* substitutional In on the Si site at the MoSi$_2$(110)/Si(111) interface, sheet concentration of 1.95×10¹⁴ atoms/cm²: DFT-r2SCAN (remark: an idealized interface; this method failed its lab check) n-SBH shift relative to the undoped interface -0.01 eV
* trigonal Nd$_2$O$_2$Se(01-11)/orthorhombic AlInN$_2$(100) [wurtzite (11-20)] interface: r²SCAN+rVV10 ideal work of separation 1.64 J/m², closest atomic contact across the interface 1.81 Å, interface dipole Δ -1.16 eV
* Fm-3m Rh(111) on P42/nmc HfO2(101): r²SCAN+rVV10 with HSE06 band edges (remark: this method failed a lab check: a barrier's change between two metals on one substrate) φ$_{Bn}$ 2.96 eV, φ$_{Bp}$ 3.35 eV
* NiAl(110)/RuO$_2$(110) interface: r²SCAN+rVV10 (remark: this method failed its lab check) ideal work of separation 2.65 J/m², work of adhesion W$_{ad}$ (at most 2γ_metal) 2.65 J/m², angle of contact 71 degrees
* crystalline Pt$_3$Sc deposited on a-HfO$_2$, with 7 interfacial O atoms per nm²: r²SCAN with HSE06 band edges (remark: a learned potential made the glass; doubtful) φ$_{Bp}$ 2.437 eV
* cubic AlAs(110)/tetragonal AgInS$_2$(110) interface, fit 2: r²SCAN+rVV10 work of separation W$_{sep}$ 0.79 J/m², minimum atom–atom separation across the interface 2.22 Å, interface dipole Δ -0.24 eV
* tetragonal Ta$_5$Si$_3$(211)/rhombohedral MgB$_9$N(10-11) interface: r²SCAN+rVV10 (remark: this method failed a lab check: work of separation) ideal work of separation 3.93 J/m²
* hexagonal YSi$_2$(10-11)/cubic GeTe(100) interface: r²SCAN+rVV10 (remark: this method failed a lab check: work of separation) ideal work of separation 0.76 J/m²